cubic Li2Pb intermetallic (No. 225) | PBEsol | average Fermi velocity 6.657 10⁵ m/s | stiffness matrix element C11 17.16 GPa | stiffness matrix element C12 23.20 GPa | stiffness matrix element C44 -8.42 GPa | Drude plasma energy ħω_p averaged over directions 5.714 eV | (ρλ)_avg over directions 10.63 10⁻¹⁶ Ω m²
hexagonal InBi (indium bismuthide) (No. 194) | PBE | average Fermi velocity 7.762 10⁵ m/s | relative total energy (P4/nmm phase taken as zero) 87.68 meV per atom